compound  space group  method  result
orthorhombic CaAl2Se4(011) surface  Fddd  r2SCAN  E_surf 0.4 J m⁻²
hexagonal CaCuGe  P-6m2  r2SCAN  incompressibility 56 GPa